Computed values

Q: What does HSE06 on r2SCAN geometries give for a Zn atom (bonded to 5 O; 3.58 Å from the defect) at an O vacancy (charge 0; the missing O was bonded to 4 Zn; nearest metals Zn at 1.6 Å, Zn at 1.7 Å, Zn at 1.9 Å, Zn at 2.4 Å and Zn at 3.1 Å) in amorphous Ga-Zn oxide (Ga:Zn = 1:5) (remark: such values missed their lab check; a learned potential made the glass)?
A: The ⁶⁷Zn quadrupolar coupling constant C_Q is 14.0 MHz.

Q: What does HSE06 on r2SCAN geometries give for a Zn atom (bonded to 4 O; 3.81 Å from the defect) at an O vacancy (charge +2; the missing O was bonded to 2 In and 2 Zn; nearest metals Zn at 2.3 Å, Zn at 2.3 Å, In at 2.7 Å, In at 3.0 Å and Zn at 3.0 Å) in amorphous In-Zn oxide (In:Zn = 1:2) (remark: such values missed their lab check; a learned potential made the glass)?
A: The ⁶⁷Zn quadrupolar coupling constant C_Q is 21.2 MHz.

Q: What does HSE06 on r2SCAN geometries give for a Zn atom (bonded to 4 O; 3.48 Å from the defect) at interstitial H (charge -1; as H on metal; nearest metals In at 1.8 Å, Ga at 2.2 Å, Zn at 2.6 Å, Zn at 2.7 Å and Ga at 2.9 Å) in amorphous In-Ga-Zn oxide (In:Ga:Zn = 5:1:6) (remark: such values missed their lab check; a learned potential made the glass; usually not the lowest form at this charge; the sign means little, as η is near 1)?
A: The ⁶⁷Zn quadrupolar coupling constant C_Q is 27.6 MHz.

Task: estimate the HSE06 on r2SCAN geometries result for a Zn atom (bonded to 4 O; to 5 O without the defect; 2.35 Å from the defect) at an O vacancy with one H 2.6 Å away (charge +1; as H on metal; the missing O was bonded to 1 In and 3 Zn; the metals nearest to the vacant site are Zn at 2.4 Å, Zn at 2.6 Å, Zn at 2.7 Å, In at 2.9 Å and Zn at 3.1 Å) in amorphous indium zinc oxide with an atomic In:Zn ratio of 1:5 (remark: such values missed their lab check; a learned potential made the glass; includes a lasting rearrangement of the glass; the sign means little, as η is near 1).
Answer: ⁶⁷Zn quadrupolar coupling constant C_Q 19.2 MHz

Q: What does LAK on r2SCAN geometries give for a Zn atom (bonded to 4 O; 4.00 Å from the defect) at an O vacancy (charge 0; the missing O was bonded to 1 Ga and 2 Zn; nearest metals Zn at 1.3 Å, Ga at 1.6 Å, Zn at 1.7 Å, Zn at 3.4 Å and Ga at 3.5 Å) in amorphous Ga-Zn oxide (Ga:Zn = 1:2) (remark: such values missed their lab check; a learned potential made the glass)?
A: The ⁶⁷Zn quadrupolar coupling constant C_Q is -23.3 MHz.

Q: What does r²SCAN give for a Zn atom (bonded to 4 O; 3.25 Å from the defect) at interstitial H (charge -1; as a hydroxyl; nearest metals Ga at 2.3 Å, Ga at 2.4 Å, In at 2.8 Å, In at 2.8 Å and Zn at 2.9 Å) in In-Ga-Zn oxide (amorphous, 1:1:2 metal atomic ratio) (remark: such values missed their lab check; a learned potential made the glass; it may ionize in a larger cell; metals trap two of the electrons, and in HSE06 such forms are almost never as stable as charge +1; includes a lasting rearrangement of the glass)?
A: The ⁶⁷Zn quadrupolar coupling constant C_Q is 11.8 MHz and the quadrupole asymmetry parameter η is 0.81.

Task: estimate the HSE06 on r2SCAN geometries result for a Zn atom (bonded to 4 O; 3.66 Å from the defect) at an O vacancy (charge 0; the missing O was bonded to 2 Ga and 1 Zn; nearest metals Ga at 1.2 Å, Ga at 1.6 Å, Zn at 2.1 Å, Zn at 2.8 Å and Ga at 3.2 Å) in amorphous gallium zinc oxide with an atomic Ga:Zn ratio of 1:1 (remark: such values missed their lab check; a learned potential made the glass).
Answer: ⁶⁷Zn quadrupolar coupling constant C_Q 20.0 MHz

Q: What does HSE06 on r2SCAN geometries give for a Zn atom (bonded to 4 O; to 3 O without the defect; 3.81 Å from the defect) at interstitial H (charge -1; as a hydroxyl; nearest metals Ga at 2.3 Å, Zn at 2.6 Å, Ga at 2.6 Å, In at 2.8 Å and In at 2.8 Å) in amorphous In-Ga-Zn oxide (In:Ga:Zn = 2:1:3) (remark: such values missed their lab check; a learned potential made the glass; metals trap two of the electrons, and in HSE06 such forms are almost never as stable as charge +1; includes a lasting rearrangement of the glass)?
A: The ⁶⁷Zn quadrupolar coupling constant C_Q is 25.9 MHz.

Task: estimate the HSE06 on r2SCAN geometries result for a Zn atom (neighbours O at 1.99, 2.03, 2.03 and 2.06 Å; nearest metal Zn at 2.78 Å; 2.34 Å from the defect) at interstitial H (charge +1; as a hydroxyl; nearest metals Zn at 2.3 Å, Zn at 2.4 Å, Zn at 2.5 Å, Zn at 2.8 Å and In at 3.3 Å) in amorphous indium zinc oxide with an atomic In:Zn ratio of 1:3 (remark: such values missed their lab check; a learned potential made the glass; includes a lasting rearrangement of the glass).
Answer: ⁶⁷Zn quadrupolar coupling constant C_Q -11.2 MHz and quadrupole asymmetry parameter η 0.74

Q: What does LAK on r2SCAN geometries give for a Zn atom (bonded to 4 O; 2.79 Å from the defect) at interstitial H (charge -1; as H on metal; nearest metals Zn at 1.6 Å, Zn at 1.7 Å, Zn at 2.8 Å, Ga at 3.0 Å and Zn at 3.1 Å) in amorphous Ga-Zn oxide (Ga:Zn = 2:1) (remark: such values missed their lab check; a learned potential made the glass; usually not the lowest form at this charge)?
A: The ⁶⁷Zn quadrupolar coupling constant C_Q is 19.7 MHz.

Q: What does LAK on r2SCAN geometries give for a Zn atom (with a share of the trapped electrons; neighbours O at 1.96, 1.98 and 2.07 Å; nearest metal In at 2.62 Å; 3.88 Å from the defect) at interstitial H (charge -1; as a hydroxyl; nearest metals Zn at 2.5 Å, In at 2.6 Å, In at 2.6 Å, Zn at 2.7 Å and In at 2.9 Å) in amorphous indium zinc oxide with an atomic In:Zn ratio of 2:1 (remark: such values missed their lab check; a learned potential made the glass; it may ionize in a larger cell; metals trap two of the electrons, and in HSE06 such forms are almost never as stable as charge +1; includes a lasting rearrangement of the glass; the sign means little, as η is near 1)?
A: The ⁶⁷Zn quadrupolar coupling constant C_Q is -15.3 MHz and the quadrupole asymmetry parameter η is 0.98.